Compound, System, Theory, Remark, c-axis longitudinal acoustic velocity with piezoelectric stiffening [km/s]
"sodium- and boron-codoped wurtzite ZnO, with 16.7% and 16.7% of cation sites occupied, respectively", "cell and ions relaxed to zero stress, single Zn32Na8B8O48 SQS cell", r²SCAN+rVV10, not checked against measurements, 5.67